Simulation summary

Within ωB97M-V/SMD//B3LYP-D4 with no outer waters, [Sb(C$_{2}$H$_{3}$O$_{2}$)(OH)$_{5}$]⁻ in aqueous solution (octahedral, singlet, ligand bound by 1 carboxyl O; ligand, in any protonation state: acetate) is found to have a WBI of the Sb–O bond to the ligand's carboxyl group of 0.39, a lowest Sb–OH Wiberg bond index of 0.58 and a greatest Wiberg bond index from Sb to a hydroxido ligand of 0.62.